Q: What does scalar-relativistic Hartree-Fock give for a neutral Mo atom interacting with a neutral Sn atom in vacuum (lowest-energy state found, zero impact parameter, as a function of c.m. collision energy) (remark: not checked against measurements)?
A: The minimum internuclear distance at a collision energy of 1 eV is 2.339 Å, the minimum internuclear distance at a collision energy of 3 eV is 2.120 Å, the minimum internuclear distance at a collision energy of 10 eV is 1.829 Å, the minimum internuclear distance at a collision energy of 30 eV is 1.548 Å, the minimum internuclear distance at a collision energy of 100 eV is 1.229 Å and the minimum internuclear distance at a collision energy of 300 eV is 0.950 Å.

Task: estimate the LAK + Boltzmann transport result for the clean, flat (001) facet of C2/m-structured CuAl with Al termination (cut with its top layer 0.22 Å above the next (Al) layer, termination variant 1, 146 Å² surface cell, cell with β = 125°) (remark: the same calculation in r2SCAN missed its lab check on pure metals; the bare face reconstructs in this cell).
Answer: diffuse scattering fraction 1 - p (0 for specular scattering) 0.572, resistivity increase due to surface scattering times film thickness, per surface, for thick films, averaged over the direction of current flow 13.44 μΩ cm nm, resistivity size-effect coefficient per surface, Δρ × t, thick-film limit, transport along [010] 9.31 μΩ cm nm, resistivity size-effect coefficient per surface, Δρ × t, thick-film limit, transport along [100] 17.55 μΩ cm nm, 1 - p, unrelaxed (0 for a specular surface) 0.440 and excess resistivity × film thickness per surface, thick-film limit, assuming completely diffuse surface scattering 23.50 μΩ cm nm

Task: estimate the r2SCAN + Landauer transport result for Mn on the Cu site at the (112)[1-10] symmetric tilt grain boundary of θ-CuAl2 (GB solute coverage = 1.21 atoms nm⁻²) (remark: this method missed its lab check on pure metals' clean boundaries; may include another fault beside the boundary; a lower structure may exist; the functionals differ widely on the added resistance; what a magnetic solute adds depends strongly on the functional; the functionals differ on the solute's moment; may not be converged).
Answer: increase in resistance-area product over the clean boundary 0.143 fΩ m², resistance–area product (RA) 0.730 fΩ m², mean electron reflection probability 42.1 % and Landauer–Büttiker conductance per unit area 0.5762 ×10¹⁵ S/m²

Task: estimate the transition-state theory on r2SCAN+rVV10 result for the reaction HfCpCl3 → C5H4Cl3Hf* + H* (by C-H scission; HfCpCl3 = trichloro(cyclopentadienyl)hafnium) at a full inhibitor layer of acetic acid (bound by AcOH → C2H3O2* + ½ H2; 7.6 per nm²) on clean Ru(0001) surface (1.57 nm² surface unit cell, gas-phase pressure of 10 Pa) (remark: not checked against measurements; a surface atom is drawn up, over an unknown barrier; from a constrained structure, not a true saddle; the final products' energy is unknown; the inhibitors move aside, over an unknown barrier; with estimated vibrations).
Answer: log10 of the net rate per site in s⁻¹ at 150 °C, ignoring competing reactions -73.2, log10 of the net rate per site in s⁻¹ at 250 °C, ignoring competing reactions -59.6 and log10 of the net rate per site in s⁻¹ at 350 °C, ignoring competing reactions -50.3

Q: What does LAK on r2SCAN geometries give for an In atom (bonded to 5 O; 3.69 Å from the defect) at an O vacancy (charge 0; the missing O was bonded to 3 In and 1 Zn; nearest metals In at 1.8 Å, Zn at 2.4 Å, In at 2.6 Å, In at 2.7 Å and In at 3.0 Å) in indium zinc oxide (amorphous, 5 In per 1 Zn) (remark: such values missed their lab check, which had only other elements; a learned potential made the glass; it may ionize in a larger cell)?
A: The ¹¹⁵In C_Q is 150 MHz.

Task: estimate the RPBE ΔSCF on r2SCAN+rVV10 geometries result for a surface Si atom (bonded to 4 Ni and Si, and to Cl of the adsorbate; 0.1 Å above the adsorbate-free surface's top heavy atom) beside reacted SiHCl3 (split into Cl2HSi (on Ni and Si) and Cl (on Si)) on bare NiSi(010), in the setting Pnma, whose b is the shortest axis (coverage 0.89 per nm²) (remark: its lab check passed, but had no case like this; the thin slab distorts; the surface is metastable, as it has a lower form; other products may be lower).
Answer: Si 2p3/2 binding energy (referenced to the Fermi level, calibrated to one measured line) 99.93 eV and Si 2p3/2 core-level shift with respect to the substrate line 0.25 eV

Task: estimate the r2SCAN+rVV10 result for 4L-WSe2 in the AbA-BcB-AbA-BcB configuration (atomic planes listed from the bottom, A/B/C for anions and a/b/c for cations) (remark: not checked against measurements).
Answer: interlayer binding energy E_b per interface 21.81 meV Å⁻²

Task: estimate the r2SCAN+rVV10 result for clean C54-TiSi2(001) with adsorbed Co(CO)3(NO) (adsorbed without dissociation, 0.64/nm²) (remark: partly dissociated, with a bond stretched by over 18%; the thin slab distorts; the surface is metastable, as it has a lower form; at best metastable, as a reacted form is lower in r2SCAN+rVV10).
Answer: closest bonding distance of adsorbate N to surface Si 1.76 Å, largest-magnitude change in Co-N bond length on adsorption (signed) 0.406 Å, largest-magnitude change in N-O bond length on adsorption (signed) 0.344 Å and largest-magnitude change in C-O bond length on adsorption (signed) 0.098 Å